First-principles data

r2SCAN gives diffusion of the pair of substitutional Mn and a vacancy on Al sites along the (112)[1-10] symmetric tilt grain boundary in θ-CuAl2 (remark: not checked against measurements; the defect's lowest form includes an antisite, and might come apart) an energy of the defect at the boundary minus that of the same defect in bulk CuAl2 of -1.03 eV.